Calculated properties

Formula & Space group & System & Method & Remark & Result \\
\hline
outward hopping of atomic O at the Pd(111) facet & - & 5.0 oxygen adatoms per square nanometer (3 per cell), all left on the surface but the most weakly bound, which reaches its best buried site no deeper than 2.15 Å from its best site 2.15 to 4.3 Å down & rev-vdW-DF2 & not checked against measurements & overall activation energy (no ZPE) 0.98 eV; ZPE(TS) − ZPE(IS) -0.02 eV; attempt frequency ν0 (T = 300 °C) 7e+12 s⁻¹ \\
the reaction Rh(CH2CHCHCH)* → Rh* + CH2CHCHCH* on Rh(100) & - & - & optB88-vdW//rev-vdW-DF2 & the same calculation in rev-vdW-DF2 missed its lab check & activation energy (Ea) relative to the adsorbed reactant state 0.30 eV \\
Pd substituting for Ni in amorphous Ni55W45 & - & mean value over the sites sampled & RPBE on r2SCAN geometries & not checked against measurements; a learned potential made the glass; only 2 sites gave a value; sites were chosen for an easy hop of the host's atom & attractive interaction energy with a neighbouring Ni vacancy (negative if repulsive) 0.01 eV \\
Ru(0001), with a quarter layer of O in hcp hollows (2×2) & - & surface Ru atom (bonded to 9 Ru, and to Ru of the adsorbate; 1.2 Å below the adsorbate-free surface's top heavy atom) beside reacted (benzene)(1,3-cyclohexadiene)ruthenium (split into C6H8Ru (on O and Ru) and C6H6 (with no bond to the surface)), coverage 0.99 per nm² & r2SCAN+rVV10 & other products may be lower & smallest bonded Ru–Ru distance 2.56 Å; longest Ru–Ru bond length 2.73 Å; Ru–Ru_ads bond length 2.54 Å \\
amorphous In-Ga-O with In:Ga = 1:1 & - & Ga atom (bonded to 4 O; 3.35 Å from the defect) at an O vacancy holding one H (charge -1; as H on metal; the missing O was bonded to 3 In and 1 Ga; nearest metals Ga at 1.5 Å, In at 2.4 Å, In at 2.4 Å, In at 2.5 Å and Ga at 3.6 Å) & r²SCAN & such values missed their lab check; a learned potential made the glass; it may ionize in a larger cell; metals trap two of the electrons, and in HSE06 such forms are almost never as stable as charge +1 & NQCC C_Q for Ga-71 10.4 MHz; quadrupolar asymmetry 0.08 \\
amorphous In-Ga-Zn oxide (In:Ga:Zn = 1:3:2) & - & Zn atom (bonded to 4 O; 3.44 Å from the defect) at an O vacancy holding one H (charge -1; as H on metal; the missing O was bonded to 2 In, 1 Ga and 1 Zn; nearest metals Ga at 2.1 Å, In at 2.2 Å, Zn at 2.2 Å, In at 2.4 Å and Zn at 3.2 Å) & r²SCAN & such values missed their lab check; a learned potential made the glass; it may ionize in a larger cell; metals trap two of the electrons, and in HSE06 such forms are almost never as stable as charge +1 & ⁶⁷Zn NMR quadrupolar coupling parameter C_Q 24.3 MHz; quadrupolar asymmetry 0.12 \\
CH3CCH/Ir(100) adsorption system & - & - & detailed balance with unit sticking on optB88-vdW//rev-vdW-DF2 & the same calculation in rev-vdW-DF2 missed its lab check on binding energies & base-10 logarithm of the desorption rate constant in s⁻¹ at 200 °C -19.5; base-10 logarithm of the desorption rate constant in s⁻¹ at 300 °C -13.0; base-10 logarithm of the desorption rate constant in s⁻¹ at 400 °C -8.5 \\
GaAs (gallium arsenide) & No. 216 & substitutional Cr on the Ga site at the Ga core of the undissociated 60° dislocation, Burgers vector 1/2⟨110⟩, line along ⟨110⟩, glide plane (111), core structure: glide set, with a 5/7 ring and a single period, one defect per 16.0 Å of line & r²SCAN & not checked against measurements; includes the potential of a charged line, which depends on the cell & core-site defect level (0/-1) above bulk Ev 0.41 eV \\